Simulation summary

r²SCAN gives a Ga atom (bonded to 5 O; 3.31 Å from the defect) at interstitial H (charge +1; as a hydroxyl; nearest metals Ga at 2.3 Å, Ga at 2.5 Å, Ga at 2.5 Å, Ga at 2.9 Å and Zn at 3.0 Å) in In-Ga-Zn oxide (amorphous, 2:3:1 metal atomic ratio) (remark: such values missed their lab check; a learned potential made the glass; includes a lasting rearrangement of the glass) a quadrupole coupling C_Q of ⁷¹Ga of -14.5 MHz and a field-gradient asymmetry η of 0.69.

HSE gives an In substitutional on Hf adjacent to a Ti substitutional on Hf in monoclinic hafnia [P2_1/c] (charge 0, spin 1/2, about C1 symmetry, nucleus: Ti with 7 O at 1.89 to 2.27 Å, part of the defect, 2.05 Å from the atom with the most spin) (remark: a lower, rearranged state exists) a net spin on the atom (in its Voronoi cell) of -0.034 electrons, a net s spin on the atom (in its PAW sphere) of -0.002 electrons, a net p spin on the atom (in its PAW sphere) of -0.003 electrons and a net d spin on the atom (in its PAW sphere) of -0.033 electrons.